Calculated properties

Compound & Symmetry & System & Theory & Remark & Result \\
\hline
freestanding (001)-oriented antipolar Pbca ZrO$_{2}$ thin film with a thickness of 4 cation layers & - & indices in the a, b, c = 10.1, 5.3, 5.1 Å setting, adsorbate-free & r²SCAN+rVV10 & not checked against measurements; it may have no barrier to the lower form; only metastable; the k-mesh can miss a band edge & E$_{ea}$ relative to the bulk conduction-band edge (mean of both sides) 2.95 eV \\
Mo & Im-3m & coherent twin boundary on (112), under 3% tensile strain along the plane's normal, counting the work against that constant stress & PBEsol on r²SCAN geometries & not checked against measurements & fault energy per unit area 498 mJ/m² \\
anatase TiO2 with 1 Lu for Ti and 1 F for O in 8 formula units & - & lowest arrangement found, stress-free, space group Cmm2, the ideal anatase cell's axes a ≤ b & PBEsol on r²SCAN+rVV10 geometries & not checked against measurements & site-averaged aa component of the O Born effective charge tensor -2.85 e; bb component of the Born effective charge tensor averaged over O sites -3.23 e; average dynamical effective charge of oxygen in the c direction -2.80 e; site-averaged aa component of the F Born effective charge tensor -3.47 e; bb component of the Born effective charge tensor averaged over F sites -0.85 e; average dynamical effective charge of fluorine in the c direction -0.94 e \\
one hafnium atom on an unsupported 1H-WS$_{2}$ monolayer with a pair of sulfur vacancies stacked directly above one another in the two faces & - & at the highest point of the minimum-energy path through the sheet & r²SCAN+rVV10 & - & out-of-plane distance from the center plane of the sheet 0.39 Å; Bader partial charge of hafnium 1.64 e; Hf magnetic moment (Hirshfeld) 0.00 μ_B; total spin moment of the cell 0 μ_B; shortest Hf–S interatomic distance 2.33 Å; shortest Hf–W interatomic distance 2.45 Å \\
amorphous Si3N4 with 4.3 NH2 and 4.3 NH per nm² & - & reaction Mo(CO)6 → Mo(CO)5* + CO at a full inhibitor layer of HCOOH (bound by HCOOH + NH2* → CHO2* + NH3; 4.3 per nm²), 1.16 nm² cell & ωB97M-V//r²SCAN+rVV10 & not checked against measurements; its edge-sharing tetrahedra may be unusually reactive; one patch of a glass that a learned potential made; the separated products may be too high; the slab has a lower form & overall reaction energy, separated reactants to separated products 0.56 eV \\
isolated neutral Na–Nb atom pair & - & lowest-lying state found, measured from the free-atom dissociation limit & scalar-relativistic Hartree-Fock & not checked against measurements & pair interaction energy at an interatomic distance of 0.2 Å 8539.4 eV; pair interaction energy at an interatomic distance of 0.25 Å 5307.2 eV; pair interaction energy at an interatomic distance of 0.3 Å 3458.5 eV; pair interaction energy at an interatomic distance of 0.35 Å 2364.4 eV; pair interaction energy at an interatomic distance of 0.4 Å 1688.3 eV; pair interaction energy at an interatomic distance of 0.45 Å 1245.1 eV \\
c-BAs & - & substitutional aluminum on the boron site ($\mathrm{Al_{B}}$) & hybrid DFT (HSE06) & - & minimum Al–As interatomic distance in charge state 0 2.28 Å; Al off-site displacement, q = 0 0.01 Å \\
isolated Mo adatom on 2 ML of pseudomorphic Pt on Ir(111) & - & - & r²SCAN+rVV10 & not checked against measurements; functionals disagree on its spin; the added element's arrangement is assumed & hopping diffusion barrier E$_{hop}$ along the lowest-barrier direction 0.200 eV \\
gaseous LaCl2(OH) & - & - & PBE0-D3(BJ) & - & interatomic distance between the central lanthanum atom and the chlorine atom of the ligand 2.609 Å; interatomic distance between the central lanthanum atom and the oxygen atom of the ligand 2.085 Å; q(La) of the central atom, IAO 1.26 e; q$_{Bader}$(La), central atom 2.15 e \\
amorphous In-Ga oxide (In:Ga = 1:2) & - & O atom (neighbours Ga at 1.98 Å (which has 5 O), In at 2.13 Å (5 O), Ga at 2.14 Å (6 O), In at 2.22 Å (6 O)), defect-free, quenched sample 2 & HSE06 ΔSCF on r²SCAN geometries & not checked against measurements; a learned potential made the glass & O 1s XPS binding energy shift vs. the mean over O atoms in the defect-free film -0.01 eV \\
isolated neutral Mo–W atom pair & - & lowest-lying state found, measured from the free-atom dissociation limit & scalar-relativistic ωB97M-V & not checked against measurements; lacks spin-orbit coupling, which matters here & pair interaction energy at an interatomic distance of 1.8 Å -1.580 eV; pair interaction energy at an interatomic distance of 2 Å -2.800 eV \\
gaseous Fe(CO)4(OH2)⁺ & - & doublet, cation of: aquatetracarbonyliron & PBE0-D3(BJ)//ωB97X-D3(BJ) & - & electronic energy difference E(quartet) − E(doublet) 0.60 eV \\
a-In–Ga–Zn–O with cation ratio In:Ga:Zn = 1:3:2 & - & 12 In atoms, quenched structure 7, no defects & LAK on r²SCAN geometries & such values missed their lab check, which had only other elements; a learned potential made the glass & absolute indium-115 quadrupolar coupling C_Q averaged over all indium atoms 215 MHz; average absolute nuclear quadrupole coupling constant (C_Q) of ¹¹⁵In for the 7 sites with 5-fold oxygen coordination 221 MHz; average absolute nuclear quadrupole coupling constant (C_Q) of ¹¹⁵In for the 3 sites with 6-fold oxygen coordination 239 MHz \\
fourth transition state in the aqueous cleavage of the Si-N bond of Si(NH2)3-N(SiH3)2 (a cluster model of silicon nitride) by H3PO4 with H3O⁺ & - & 3 further explicit waters, etchant at 1 mol/L, its parts already together, associative path; at this point: H transfer & B3LYP-D4/C-PCM & - & interatomic distance r(Si-N) for the bond to the departing group 1.804 Å; imaginary frequency (absolute value) 796 cm⁻¹ \\
amorphous gallium zinc oxide with an atomic Ga:Zn ratio of 5:1 & - & O atom (bonded to 3 Ga at 1.86 to 1.92 Å) (the highest in coupling of 3 such), quenched structure 2, no defects & r²SCAN with semicore states & such values missed their lab check; a learned potential made the glass & ¹⁷O QCC (C_Q) 6.18 MHz \\
dissociation of CNH$_{2}$* into CNH* and H* on Si-terminated hexagonal MoSi$_{2}$(10-11) & - & - & r²SCAN+rVV10//rev-vdW-DF2 & the same calculation in rev-vdW-DF2 missed its lab check; the barrier may be too low, as DFT didn't follow the whole path & forward activation barrier from the adsorbed reactant 1.13 eV \\
wurtzite AlN with Ca on 25% of the cation sites and Zr on 25% of the cation sites & - & stress-free, one quasi-random Al24Ca12Zr12N48 cell & DFT (r2SCAN) & - & clamped static relative permittivity perpendicular to the c axis 11.29; ε$_{33}$^S (static) 15.71 \\
SiO$_{2}$ (amorphous, 4.1 surface OH per nm²) & - & C atom (in C12H34N4Zr; bonded to 3 H and C; 1.3 Å above the adsorbate-free surface's top heavy atom; one of 3 alike) of reacted Zr(NEtMe)4 (turned into C12H34N4Zr (with H2 from the slab, on O)), surface coverage 0.69 nm⁻² & r²SCAN ΔSCF on r²SCAN+rVV10 geometries & its lab check passed, but had no case like this; one small patch, and a learned potential made the glass; the surface is metastable, as it has a lower form; other products may be lower & C 1s core-level binding energy (CLBE, from the surface's pre-adsorption vacuum level, aligned to one measured peak) 290.63 eV \\
rutile SnO$_{2}$ & - & manganese interstitial ($\mathrm{Mn_{i}}$) & DD-RSH-CAM & this charge state isn't settled & minimum Mn–O interatomic distance in charge state +5 1.81 Å; minimum Mn–O interatomic distance in charge state +4 1.82 Å; minimum Mn–O interatomic distance in charge state +3 1.81 Å; minimum Mn–O interatomic distance in charge state +2 1.96 Å \\
aqueous cleavage of the Si-O bond of Si(OSiH3)2(CH3)-OSiH3 (a cluster model of a low-k organosilicate) by water (helped by F⁻) & - & associative pathway, 3 additional explicit waters, etchant concentration 1 mol/L & ωB97M-V/C-PCM//B3LYP-D4 & this method missed its lab check & ΔG‡(25 °C, largest rise from reactants or any earlier minimum) 97.4 kJ mol⁻¹; log10 of the Eyring rate constant per bond (s⁻¹) at 25 °C and 1 M etchant -4.3 \\
a-In–Ga–Zn–O with cation ratio In:Ga:Zn = 2:1:1 & - & O atom (bonded to 1 In, 1 Ga and 1 Zn; to 2 In, 1 Ga and 1 Zn without the defect; 3.42 Å from the defect) at an O vacancy holding one H (charge -1; as H on metal; the missing O was bonded to 1 In, 1 Ga and 1 Zn; nearest metals In at 2.2 Å, In at 2.6 Å, Ga at 3.3 Å, Zn at 3.6 Å and Ga at 3.8 Å) & HSE06 on r²SCAN geometries & such values missed their lab check; a learned potential made the glass; it may ionize in a larger cell; metals trap two of the electrons, and in HSE06 such forms are almost never as stable as charge +1; includes a lasting rearrangement of the glass & ¹⁷O QCC (C_Q) 3.49 MHz \\
RuO$_{4}$(ads) on bare α-phase Al$_{2}$O$_{3}$(0001) & - & intact molecule, surface coverage 0.73 nm^-2 & r²SCAN+rVV10 & the gap nearly closes, so it's sensitive to the cell and method & q$_{ads}$ (Bader, net) -1.02 e; vacuum energy level shift on adsorption 0.09 eV; adsorbate spin magnetic moment from Hirshfeld partitioning (absolute value) 1.01 μ_B \\
HfF$_{4}$(100) with an extra HfF$_{4}$ formula unit & - & reaction Hf* + 4 F* + 3 SiCl4(g) → HfFCl3(g) + 3 SiFCl3(g) at the added Hf atom (originally bonded to 6 F), 1.52 nm² supercell & HSE06-D3(BJ)//r²SCAN+rVV10 & r2SCAN+rVV10 missed its lab check on which materials etch & net reaction energy per atom removed 0.76 eV \\
monoclinic-phase HfO$_{2}$(-111) without adsorbates & - & one impact of a neutral 50 eV Ne atom, incident along the normal, aimed at a point 0.1 Å from the highest Hf atom, on a line that passes 1.69 Å from O at the top and 0.10 Å from Hf 0.9 Å below the top, slab at 0 K, depths below the host's highest atom, negative above it & r²SCAN molecular dynamics & the pseudopotentials make the closest collision's repulsion too high; one trajectory, not a mean & projectile KE after 19 fs 30.03 eV; projectile KE after 22.8 fs 32.20 eV; projectile KE after 26.5 fs 32.33 eV; projectile KE after 30.2 fs 32.32 eV \\
clean (100) surface of TiN & - & C atom (in C5H9O2; bonded to 2 O and C) of reacted tBuCOOH (split into C5H9O2 (on Ti) and H (on Ti)), surface coverage 0.86 nm⁻² & r²SCAN+rVV10 & other products may be lower & length of the shortest carbon–oxygen bond 1.26 Å; d$_{max}$(C–O) 1.27 Å; C–C bond length 1.52 Å; z coordinate relative to the highest non-hydrogen atom of the slab without adsorbate 2.6 Å \\
an SnS-type monolayer of SnS & - & at +4% strain along the zigzag axis with the other axis held, in a form with the cell's two metals shifted opposite ways, on the polar form's lattice & DFT (r2SCAN) & not checked against measurements & energy referenced to the polar state 94.50 meV per 4-atom cell \\
clean (010) face of orthorhombic NiSi (Pnma, shortest axis b) & - & Cl atom (bonded to Zr) of intact adsorbed ZrCl4, surface coverage 0.89 nm⁻² & RPBE ΔSCF on r²SCAN+rVV10 geometries & not checked against measurements; the thin slab distorts; the surface is metastable, as it has a lower form; a bond of the surface opens & Cl 2p3/2 core-electron binding energy shift (ΔCEBE) relative to Cl bound to Zr in an isolated ZrCl$_{4}$ molecule once the adsorbate-free substrate's work function is added -3.16 eV \\
trisilylamine adsorbed on Ge(100)-(2×1), with one H on each dimer atom & - & intact molecule, surface coverage 0.78 nm^-2 & RPBE-D3//r²SCAN+rVV10 & not checked against measurements & ΔE$_{ads}$ (negative means binding) -0.41 eV \\
monolayer H-MoTe2 on a polar monolayer of α-In2Se3-type Ga2S3 & - & 1×1 on 1×1 cells, the polar layer strained to fit, the polar layer's dipole away from H-MoTe2, which lies on its sixfold side & optB86b-vdW & not checked against measurements & interlayer cohesive energy 23.96 meV/Å^2; vertical distance between the nearest atomic planes of adjacent layers 3.210 Å; change in electrostatic potential from the vacuum below to the vacuum above -1.235 V \\
tetragonal SrTiO3 & I4/mcm & vacancy of O next to a vacancy of Sr, charge +1, spin 1/2, on the O site with 4 Sr and 2 Ti at a mean 2.49 Å, about C1 symmetry, nucleus: O with 2 Ti at 1.93 to 2.30 Å and 3 Sr at 2.58 to 2.94 Å, with the most spin, mean of 2 alike & DD-PBE0 on HSE06 geometries & this charge is never the stable one; some of the distortion may be the host's own & isotropic ¹⁷O HFCC -40.5 MHz; b(¹⁷O) in A∥ = a + 2b -73.5 MHz; electric quadrupole interaction constant eQV_zz/h of O-17 -7.30 MHz; Voronoi atomic spin population ρ 0.469 electrons \\
the gas-phase dissociation GeCl4(NH3) → GeCl4 + NH3 & - & - & B2GP-PLYP-D3(BJ)//ωB97X-D3(BJ) & not checked against measurements & bond strength (BDE, 0 K) 0.13 eV \\
the gas-phase ion-pair formation e⁻ + SiHFBrI → SiHBrI⁺ + F⁻ + e⁻ & - & - & ωB97M-V//ωB97X-D3(BJ) & not checked against measurements & 0 K thermochemical threshold energy 10.53 eV \\